OFR2 run on SrMnAsO6 (P312), neutral O interstitial, 27-atom cell, from the pure elements (remark: doubtful: it includes the strain energy of another functional's geometry) finished: defect formation energy = 1.29 eV
DFT-PBEsol run on AgZnTe₂(110) surface (#122), 6.6 Å film finished: work function = 5.50 eV
DFT-r2SCAN run on ordered InP₀.₄As₀.₆ (#22), arsenic-site selenium (Se_As) (site 2 of 2), 1 in 9 finished: lattice constant a = 6.055 Å, lattice constant b = 6.047 Å, lattice constant c = 30.32 Å, mean distance from the doped site to its 4 nearest neighbours = 2.743 Å, change in volume per atom = 1.435 %
DFT-HSE06 run on NaCuBrI(11-20) surface (#156), 6.5 Å film finished: theoretical band gap = 3.95 eV
DFT-PBEsol run on MnCoCuAl (#216) finished: net moment = 0.97 μB per atom
DFT-PBEsol run on ScMnPb (#189) finished: volume = 19.6 Å³ per atom
DFT-PBEsol run on Pb₃Hf₂SnO₉ (#156), oxygen-site phosphorus (P_O) (site 2 of 3), 1 in 18 (remark: doubtful) finished: net spin moment of the cell = 0.125 μB, largest spin moment on one atom = 0.054 μB
DFT-HSE06 run on HgSnSe(11-20) surface (#156), 4.1 Å film finished: ionization potential = 5.24 eV
r2SCAN+D4 run on ordered K₀.₅Na₀.₅LiS (#99) finished: theoretical widest gap near the Fermi level = 3.413 eV, theoretical gap between filled and empty levels = 3.413 eV
DFT-PBEsol run on Ti4VIr3 (I4/mmm), (100) surface, 10.8 Å film finished: net moment = 0.15 μB per atom
PBEsol+DMFT run on CrMoF₆ (#148) finished: largest lasting moment of a d shell in the paramagnet = 2.933 μB, largest instantaneous moment of a d shell = 3.007 μB
SevenNet-0+D3(BJ) (machine-learned potential) run on KRb3Al4As4O2 (P1) finished: shear modulus (Hill average) = 12.51 GPa, Young's modulus (Hill average) = 32.03 GPa, highest zone-centre vibration of the computed cell = 654.3 cm⁻¹, energy of mixing from Rb2Al2As2O and K2Al2As2O in the C2/m structure = 1.082 meV/atom, Poisson's ratio (Hill average) = 0.280, longitudinal speed of sound in a polycrystal = 3.344 km/s
DFT (LDA) run on bismuth tungstate (Bi₂WO₆) (#41) finished: theoretical band gap = 1.91 eV
DFT-r2SCAN run on AuO (#14) finished: energy of formation = -0.11 eV per atom
HSE12 run on CsIF(110) surface (#139), 9.3 Å film (remark: doubtful: it includes the strain energy of another functional's geometry) finished: surface energy = 0.05 J/m²
PET-OMat-S (machine-learned potential) run on Ca₂CdSbBi(100) surface (#36), 4.7 Å film finished: surface energy = 0.59 J/m²
r2SCAN+D3(BJ)-ATM run on AgSbS (Pnma), (100) surface, 6.2 Å film finished: theoretical band gap = 0.57 eV
DFT-HSE06 run on Y3Co2Ni (P4/mmm) (remark: doubtful: it includes the strain energy of another functional's geometry) finished: energy of formation = -0.37 eV per atom
DFT-HSE06 run on NbOsSb (F-43m) finished: theoretical widest gap near the Fermi level = 0.976 eV, theoretical gap between filled and empty levels = 0.976 eV
PET-OMAD-S+D3(BJ) (machine-learned potential) run on Cs2Pt3Te4 (Fmmm) (remark: doubtful: it relaxed to a cell whose proportions differ from the given one's by over 8%) finished: lowest optical phonon at the zone centre (negative if imaginary) = 34.81 cm⁻¹
DFT-r2SCAN run on Ta₂NbN₃ (#194), neutral interstitial boron (Bᵢ), 48-atom cell finished: largest shift of a host atom = 0.105 Å
DFT-r2SCAN run on BiAlTe₃ (#11) finished: theoretical band gap = 0.38 eV
SevenNet-0 (machine-learned potential) run on SrZnOTe(11-20) surface (#186), 8.3 Å film finished: surface energy = 0.35 J/m²
HSE03 run on BaBiBO4 (C2/m) finished: theoretical smallest direct gap = 4.484 eV, hole mass (harmonic mean over directions) = 2.822 m_e
DFT-HSE06 run on TeSe₂, tellurium-site polonium (Po_Te) in a sheet, 1 in 12 (remark: doubtful: the cells may differ in a second way, such as a distortion that only some of them made, so their differences needn't come from the stated change) finished: theoretical widest gap near the Fermi level = 1.997 eV, theoretical gap between filled and empty levels = 1.997 eV
DFT-HSE06 run on Mg₄ScZn₅ (#123), neutral zinc-site vacancy (V_Zn) (site 2 of 3), 40-atom cell finished: density of states within about 0.4 eV of the Fermi level = 0.330 states/eV per atom
HISS+SOC run on TlPbBr3 (Cmcm) finished: theoretical band gap = 2.95 eV
v2-sregTM run on magnesium silicide (Mg₂Si) (#189), silicon-site aluminum (Al_Si) (site 2 of 2), 1 in 18 finished: density of states within about 0.4 eV of the Fermi level = 0.229 states/eV per atom
PET-OMat-S (machine-learned potential) run on MoCrC (P3m1) finished: volume = 11.2 Å³ per atom
DFT-r2SCAN run on NiAs-type IrSn, tin-site zirconium (Zr_Sn), 6.25% Zr finished: density of states within about 0.4 eV of the Fermi level = 0.421 states/eV per atom
optB88-vdW run on NbMo₂Pt₂Si₆ (#8) finished: density of states within about 0.4 eV of the Fermi level = 0.509 states/eV per atom
DFT-r2SCAN run on HfZr₂NbN₄ (#123) finished: lattice constant a = 3.201 Å, lattice constant c = 9.077 Å, density = 9.102 g/cm³, mean distance to the nearest neighbour = 2.227 Å, shortest distance between two atoms = 2.190 Å